Computed values

According to LDA, Zr on the Hf site in cubic Laves phase HfFe2 (25% Zr-doped) has a density of states within about 0.4 eV of the Fermi level of 0.965 states/eV per atom, a spin polarisation near the Fermi level of -10.70 %, a net spin moment of the cell of 12.21 μB and a largest spin moment on one atom of 1.724 μB. According to PBE, LaYO3 (P21/m) has a mean distance from Y to its 7 nearest neighbours of 2.398 Å. At the r2SCAN level, a neutral Sn-on-Bi antisite in SnBiSbSe4 (R3m) (28-atom cell, from the pure elements) (remark: doubtful: it includes the strain energy of another functional's geometry) shows a formation energy of 0.19 eV. According to PBE+D3, a neutral In vacancy in InGa3Se2S2 (P3m1) (32-atom cell, from the pure elements) (remark: doubtful: it includes the strain energy of another functional's geometry) has a formation energy of 2.41 eV. At the PBEsol level, LiPbOI (C2/m) shows a hole mass (harmonic mean over directions) of 2.737 m_e. At the r2SCAN level, Ga on the Si site (site 1 of 2) in tr6-CaSi2 (1 in every 16 substituted) shows a substitution energy of -0.30 eV. At the PBE+D3(BJ) level, a two-dimensional crystal of ordered GaTe0.5Se0.5 (R3m) (layer number N = 1) (remark: doubtful) shows an ionization potential of 5.44 eV. According to PBE, the Pt5NiGe3Si(010) surface (Amm2) (6.9-Å-thick slab) has a work function of 4.87 eV. At the PBE level, the AgIn(11-20) surface (P-6m2) (6.5-Å-thick slab) shows a density of states within about 0.2 eV of the Fermi level of 0.407 states/eV per atom. At the HSE06 level, Bi on the Mo site in ordered W0.5Mo0.5S2 (P-6m2) (1 in every 4 substituted) (remark: doubtful: the step to a band edge, which was taken from another method's bands, may not hold here) shows a calculated gap between filled and empty levels of 0.000 eV. At the r²SCAN+rVV10 level, a two-dimensional crystal of ZrSnS4 shows an electron affinity of 6.29 eV. According to WC, a neutral Cd-on-Te antisite (site 1 of 2) in Be3CdS2Te2 (R3m) (32-atom cell, from the pure elements) (remark: doubtful: it includes the strain energy of another functional's geometry) has a formation energy of 4.45 eV. According to WC, the AgCuAl2(110) surface (P4mm) (9.9-Å-thick slab) has a density of states within about 0.2 eV of the Fermi level of 0.439 states/eV per atom. According to SCAN, Sb on the Sn site (next to 1 Ge and 3 Si) in ordered Sn0.5Ge0.25Si0.25 (R3m) (6.25% Sb-doped) has a density of states within about 0.4 eV of the Fermi level of 0.175 states/eV per atom. At the r2SCAN level, the ordered NiGe0.5Si0.5(001) surface (P21/m) (11.3-Å-thick slab) shows a density of states within about 0.2 eV of the Fermi level of 0.408 states/eV per atom. According to PBE+D3(BJ), a two-dimensional crystal of Sb2SeTe2 (R3m) (3 ML) (remark: doubtful) has an ionization potential of 5.25 eV. According to PBE, the HfSn3O8(010) surface (Cmmm) (3.4-Å-thick slab) has a mean distance to the nearest neighbour of 2.049 Å, a distance between the film's outermost nuclei of 2.610 Å and a shortest distance between two atoms of 2.008 Å. According to PBEsol, the (010) surface of GaAl2P3 (Imm2) (11.6 Å film) has a surface energy of 1.03 J/m2. According to PBE, Br substituting for Se in a sheet of GeSe (1 in 18) has a lattice constant a of 3.945 Å, a lattice constant b of 4.332 Å, a height between the outermost atoms of 2.739 Å, a mean distance from the doped site to its 3 nearest neighbours of 2.923 Å and a change in area per atom of 1.223 %. At the HSE06 level, the ordered InP0.5As0.5(11-20) surface (R3m) (6.4-Å-thick slab) shows a calculated band gap of 1.15 eV. According to PBE, the AlBN2(11-20) surface (P3m1) (8.6-Å-thick slab) (remark: doubtful: it includes the strain energy of another functional's geometry) has a surface energy of 0.93 J/m2. According to LDA, MoPt2-type VNi2 has a formation energy of -0.29 eV/atom. According to PBEsol, the TiSiC2(11-20) surface (P63mc) (4.8-Å-thick slab) has a surface energy of 2.30 J/m2. At the PBEsol level, Hf3Ge2 (P4/mbm) shows a volume of 18.4 Å³/atom.